Simulation summary

Q: What does r²SCAN+rVV10 give for a gain peak (mostly the Sb-H stretch of SbH2 bonded to Si; the higher in wavenumber of 2 such) in the infrared difference spectrum (after less before, reacting groups only, field normal to the surface, 20 cm-1 line width) of the step SbH3(g) → SbH2* + H* (at the two atoms of one dimer (bare Si and bare Si)) on clean 2×1-reconstructed Si(001) surface (2.4 nm² surface cell) (remark: not checked against measurements; this method's intensities are noisy on Si and Ge, and weak ones by twofold or more; the product may have lower forms)?
A: The infrared intensity gained (per cell, as that of one line of the same height) is 4.5 km/mol.

Task: estimate the r²SCAN-D4//ωB97X-D3(BJ) result for the gas-phase electron-impact dissociative ionization e + SeHBr → SeH⁺ + Br + 2e (remark: not checked against measurements).
Answer: thermochemical threshold energy at 0 K 11.96 eV

Task: estimate the hybrid DFT (HSE06) result for a N-for-O substitution in sapphire (alumina) (charge 0, spin 1/2, about C2 symmetry, nucleus: Al with 6 O at 1.85 to 2.02 Å, 4.69 Å from the atom with the most spin, mean of 2 alike) (remark: the isotropic part lacks core polarization).
Answer: principal ²⁷Al hyperfine value (smallest in size) 2.11 MHz, principal ²⁷Al hyperfine value (middle in size) 2.14 MHz and principal ²⁷Al hyperfine value (largest in size) 4.33 MHz

Q: What does DFT (PBEsol) give for intergranular diffusion of Zn along the Σ9 (221)[1-10] symmetric tilt boundary in fcc Al (remark: the same calculation in r2SCAN missed its lab check)?
A: The activation energy including any defect formation (along [1-10]) is 0.64 eV, the activation energy including any defect formation (along [11-4]) is 0.96 eV, the activation energy in the easiest direction minus the bulk's is -0.65 eV and the activation energy in the easiest direction minus the bulk's, plus the segregation energy is -0.79 eV.

Q: What does rev-vdW-DF2 give for an adatom of Ti on free-standing monolayer arsenene (buckled honeycomb) (remark: depends on the cell's size; not checked against measurements)?
A: The binding energy of the free neutral atom to the sheet (positive if bound) is 4.37 eV.

Q: What does r²SCAN+rVV10 give for TiO2 in the rutile structure with Al on 1 of the Ti sites and H on 1 of the interstitial sites in 8 formula units (lowest-energy configuration found, (110) film epitaxially strained to IrO2, space group P1, axes of the ideal rutile cell with a ≤ b) (remark: this method missed its lab check; the cell is polar, so this may be a frozen ferroelectric's response; r2SCAN+rVV10 missed a lab check of how strain shifts anatase's soft mode; undoped rutile TiO2 comes out much too soft)?
A: The soft-mode frequency along a is 66 cm-1, the soft-mode frequency along b is 66 cm-1, the soft-mode frequency along c is 110 cm-1, the soft-mode share of the ionic permittivity along a is 0.10, the soft-mode share of the ionic permittivity along b is 0.10 and the soft-mode share of the ionic permittivity along c is 0.22.

Task: estimate the LAK on r²SCAN geometries result for a Ga atom (bonded to 5 O at 1.82 to 2.23 Å) in non-crystalline Ga2O3 (defect-free quenched configuration #1) (remark: such values missed their lab check; a learned potential made the glass; the sign means little, as η is near 1).
Answer: quadrupole coupling C_Q of ⁷¹Ga -11.4 MHz

Q: What does r²SCAN+rVV10//rev-vdW-DF2 give for the reaction Al(CH2CHCH2)I* → AlI* + CH2CHCH2* on Al/Ir-terminated IrAl(110) (remark: this method puts whole depositions too far uphill)?
A: The reaction energy (each species adsorbed separately) is -0.47 eV.

Task: estimate the LAK on r²SCAN geometries result for an H atom (neighbours Zn at 1.70 Å (which has 3 O), Zn at 1.86 Å (4 O); nearest O at 2.51 and 2.54 Å; H at 2.27 Å) with the most spin in its sphere at an O vacancy holding two H (charge +1; as two H on metals; the missing O was bonded to 1 Ga and 2 Zn; nearest metals Ga at 1.9 Å, Zn at 2.0 Å, Zn at 2.2 Å, Zn at 3.2 Å and Ga at 3.3 Å) in amorphous mixed oxide of indium, gallium and zinc in the atomic proportions 1:1:2 (remark: a learned potential made the glass; the structure isn't a minimum in HSE06; this form is never the stable one in HSE06).
Answer: net s spin on the atom (in its PAW sphere) 0.168 electrons

Q: What does ωB97X-D3(BJ) give for gaseous WSF2⁻ (doublet, anion of: difluorosulfidotungsten)?
A: The harmonic wavenumber (mode 1 of 6 in ascending order) is 120 cm-1, the harmonic wavenumber (mode 2 of 6 in ascending order) is 135 cm-1, the harmonic wavenumber (mode 3 of 6 in ascending order) is 160 cm-1, the harmonic wavenumber (mode 4 of 6 in ascending order) is 540 cm-1, the harmonic wavenumber (mode 5 of 6 in ascending order) is 575 cm-1 and the harmonic wavenumber (mode 6 of 6 in ascending order) is 614 cm-1.

Task: estimate the transition-state theory on optB88-vdW//r²SCAN+rVV10 (no better than guessing on published processes) result for the initial uptake of HfCl4 after the inhibitor trimethoxy(phenyl)silane (100 Pa; a full layer wherever it stays) on clean Cu(111) compared with amorphous HfO2 with an OH density of 6.7 nm⁻² (precursor partial pressure 10 Pa) (remark: r2SCAN+rVV10 missed its lab check on sticking probabilities; first steps on ideal surfaces, not a film's selectivity; one patch of a glass that a learned potential made; the limits are for a further step that takes 1 s or no time; this approach missed its lab check on selectivity; uptake on HfO2 is rough).
Answer: lower limit of log10 of the uptake rate on Cu(111) over that on HfO2 (150 °C) 2.2, lower limit of log10 of the uptake rate on Cu(111) over that on HfO2 (250 °C) -0.2, lower limit of log10 of the uptake rate on Cu(111) over that on HfO2 (350 °C) -1.9, upper limit of log10 of the uptake rate on Cu(111) over that on HfO2 (150 °C) 10.2, upper limit of log10 of the uptake rate on Cu(111) over that on HfO2 (250 °C) 9.4 and upper limit of log10 of the uptake rate on Cu(111) over that on HfO2 (350 °C) 8.7

Task: estimate the optB88-vdW//r²SCAN+rVV10 result for the reaction [CHO2]* + MoO2Cl2 → Cl* + [CHO2]MoO2Cl at a full inhibitor layer of HCOOH (bound by HCOOH + NH2* → CHO2* + NH3; 4.3 per nm²) on amorphous Si3N4 with 4.3 NH2 and 4.3 NH per nm² (1.16 nm² cell) (remark: not checked against measurements; its edge-sharing tetrahedra may be unusually reactive; one patch of a glass that a learned potential made; the slab has a lower form).
Answer: reaction energy (from the separated reactants to the separated products) 0.45 eV

Task: estimate the DFT (r2SCAN) result for an O atom (bonded to 1 In and 3 Zn; 3.78 Å from the defect) at an O vacancy holding two H (charge +2; as one H on metal and a hydroxyl; the missing O was bonded to 4 In; nearest metals In at 1.9 Å, In at 2.2 Å, In at 2.3 Å, In at 2.3 Å and Zn at 3.5 Å) in indium zinc oxide (amorphous, 1 In per 1 Zn) (remark: not checked against measurements; a learned potential made the glass; without the cell's charged background, about 0.2 eV higher per unit of positive charge; with the core hole its sign may differ).
Answer: initial-state O 1s binding-energy shift (relative to its element's mean in the defect-free film) -0.16 eV and initial-state O 1s binding-energy shift (relative to the same atom without the defect) 0.26 eV

Task: estimate the PBEsol ΔSCF on r²SCAN+rVV10 geometries result for a surface O atom (bonded to H and Si; donating an H bond to S; 1.3 Å below the adsorbate-free surface's top heavy atom) beside reacted EtSH (split into C2H5S (on Si) and H (on O)) on dried non-crystalline SiO2 with strained, surface-exposed Si and free OH at an areal density of 1.4 nm⁻² (surface coverage 0.69 nm⁻²) (remark: its lab check passed, but had no case like this; one small patch, and a learned potential made the glass; the surface is metastable, as it has a lower form; other products may be lower).
Answer: core-level O 1s binding energy (from the vacuum level of the adsorbate-free surface, calibrated to one measured line) 537.60 eV and core-level O 1s binding-energy shift (relative to the substrate's own line) -0.58 eV

Q: What does rev-vdW-DF2 give for the AlCl2/Ir(111) adsorption system?
A: The shortest bond from adsorbate Al to surface Ir is 2.49 Å, the shortest bond from adsorbate Cl to surface Ir is 2.49 Å and the longest Al-Cl bond length within the adsorbate is 2.27 Å.

Task: estimate the DFT (r2SCAN) result for alpha-strontium disilicide.
Answer: lattice constant a 6.543 Å
When SrSi2 (P4332) is measured, a = 6.54 Å (SrSi2 type).